{"compound": "Si vacancy defect near the (001) Si/Si4O5N2 interface", "system": "5.0 Å into the Si from interface 2, at a site bonded to 4 Si", "method": "HSE06 hybrid DFT", "remark": "one site in one model; a nearby site is lower; a lower state of another sort isn't counted; this method missed its lab check", "effective correlation energy U (charge +1) [eV]": -0.07}
{"compound": "amorphous indium gallium zinc oxide (In:Ga:Zn = 10:1:1 in atomic ratio) with interstitial oxygen", "system": "site with a peroxo group for q = 0, binding Zn (2.00 Å) and In (2.14 Å) through one O, and two In (2.17, 2.41 Å) through the other", "method": "HSE06 (relaxed in HSE06)", "remark": "a learned potential made the glass; not checked against measurements, and a related check on crystals missed; one site in one model; a lower form of another sort isn't counted", "effective correlation energy U [eV]": -0.69}
{"compound": "self-trapped holes (a peroxide at charge +2) in amorphous In-Ga oxide (In:Ga = 1:1)", "system": "on atoms within a few Å of an O site at the top of the valence band, originally bonded to Ga at 1.87 Å, In at 2.04 Å, In at 2.23 Å", "method": "HSE06 (relaxed in HSE06)", "remark": "a learned potential made the glass; not checked against measurements, and a related check on crystals missed; one site in one model; a lower form of another sort isn't counted", "effective correlation energy U [eV]": -0.80}
{"compound": "interstitial H near the interface of amorphous Al2O3 on amorphous In3GaZn2O8", "system": "0.2 Å into the amorphous Al2O3 from interface 2, bonded to 1 O at charge +1, bonded to 1 Ga at charge -1", "method": "HISS", "remark": "one site in one model; the H stays a proton, with its electrons on the stack's own atoms; the same calculation in HSE06 missed its lab check", "effective correlation energy U (charge 0) [eV]": -2.69}